Simulation summary

Formula; Space group; System; Theory; Remark; Result; experiment
FeCoNi₂B₄; Pm, monoclinic; -1.5% uniaxial strain along [100]; MACE-MPA-0 (machine-learned potential); -; volume 7.8 Å³/atom; -
Ir₃Se₂Te₄; C2/m, monoclinic; +1.5% uniaxial strain along [100], other dimensions held; HSE06; -; calculated band gap 0.00 eV; -
MgHfCu4; F-43m; -; HSE06; doubtful: it includes the strain energy of another functional's geometry; energy of formation -0.09 eV/atom; -
NaCl-type indium monotelluride; -; -; r2SCAN+rVV10; -; bulk modulus 49 GPa; bulk modulus 69.7 GPa (6-coordinate)
HfTiMo₂Si₈; P2, monoclinic; -; r²SCAN; -; mean distance from the Mo site to its 14 nearest neighbours 2.838 Å; -
CsVN₂; Fd3̄m, cubic; -; r²SCAN; doubtful; hole mass (harmonic mean over directions) 0.288 m_e; -
Cr₃Ir₇; C2/m, monoclinic; -; PBEsol; -; "density of states within about 0.2 eV of the Fermi level 0.913 states/eV per atom; spin polarisation near the Fermi level 18.87 %; largest spin moment on one atom 1.566 μB"; -
MgSn₃PbSe₅; Cm, monoclinic; -0.5% uniaxial strain along [001]; HSE06; -; calculated smallest direct gap 0.761 eV; -